compound & symmetry & case & functional & result \\
\hline
tetragonal BaS$_3$ & P-42$_1$m & As dopant on a S site, site 2c at 0 0.5 0.21 & r2SCAN+rVV10 with HSE06 band edges & (+1/0) level relative to the valence band maximum 0.42 eV; (+1/0) level's depth below the conduction band minimum 2.05 eV; (0/-1) level relative to the valence band maximum 1.28 eV; (0/-1) level's depth below the conduction band minimum 1.19 eV \\
cubic RuTe$_2$ & Pa-3 & Te monovacancy & r2SCAN with HSE06 band edges & (+2/+1) level relative to the valence band maximum 0.54 eV; (+2/+1) level's depth below the conduction band minimum 0.20 eV; (+1/0) level relative to the valence band maximum 0.69 eV; (+1/0) level's depth below the conduction band minimum 0.05 eV \\